DFT results

| Compound | Space group | System | Theory | Calculated energy gap [eV] |
|---|---|---|---|---|
| Pd5Au | C2/m | (100) slab, 9.0 Å film | HSE | 0.00 |